crystal, symmetry, theory, resistivity at 300 K [μΩ cm], experiment
AuPbSb, P63mc, DFT (r2SCAN), 62.8, -
H-phase Ti2CS, -, DFT (PBEsol), 14.9, "resistivity = 52 μΩ cm (211 MAX phase, 300 K)"